Computed values

| Crystal | Symmetry | Theory | Reflectance (λ = 450 nm) [%] | Reflectance (λ = 550 nm) [%] | Reflectance (λ = 633 nm) [%] | Reflectance (λ = 650 nm) [%] |
|---|---|---|---|---|---|---|
| SrCa4La | P4/mmm | DFT (r2SCAN) | 58 | 68 | 68 | 69 |
| Ca7Pt2Ag2 | Imm2 | DFT (r2SCAN) | 45 | 65 | 72 | 73 |
| Zr5BSb3 | P6_3/mcm | DFT (r2SCAN) | 48 | 51 | 53 | 54 |
| Zr3RhPd2Zn3 | P-62m | DFT (r2SCAN) | 54 | 53 | 51 | 51 |
| YCoIr | Imma | DFT (r2SCAN) | 57 | 57 | 58 | 59 |
| ScZrNi2Sn2 | R3m | DFT (r2SCAN) | 46 | 41 | 44 | 45 |
| Mg2CuAg | P4/mmm | DFT (r2SCAN) | 82 | 81 | 70 | 68 |
| La3CuAu2 | Cmmm | DFT (r2SCAN) | 44 | 66 | 55 | 55 |
| Zr5Ge3B | P6_3/mcm | DFT (r2SCAN) | 49 | 51 | 47 | 47 |
| Sr2Cu3AgGe4 | P-4m2 | DFT (r2SCAN) | 28 | 62 | 69 | 71 |
| Sr4Pd3Pt | Pmm2 | DFT (r2SCAN) | 44 | 42 | 44 | 46 |
| VCr2Ni9 | P4/mmm | DFT (r2SCAN) | 69 | 66 | 67 | 66 |
| TaP | P-6m2 | DFT (r2SCAN) | 45 | 48 | 50 | 51 |
| YTi2CoIr | I4mm | DFT (r2SCAN) | 50 | 48 | 50 | 50 |
| Hf3PtC | Cmcm | DFT (r2SCAN) | 46 | 52 | 55 | 56 |
| La2Ni3AgGa4 | P-4m2 | DFT (r2SCAN) | 49 | 55 | 60 | 61 |